Simulation summary

We ran LDA on r²SCAN+rVV10 geometries on an unsupported (010) nanosheet of 10 cation layers taken from the θ polymorph of Al2O3 (C2/m) (reference cell for hkl: 11.8 × 2.9 × 5.6 Å, adsorbate loading per face: 3 H2O per 64 Å²) (remark: not checked against measurements) and found that its total energy referenced to the bulk alpha phase (corundum structure, R-3c) and isolated H2O molecules (T = 0 K) is 197.3 meV per cation and its energy of the parent polymorph referenced to bulk α (corundum, R-3c) is 127.8 meV per cation.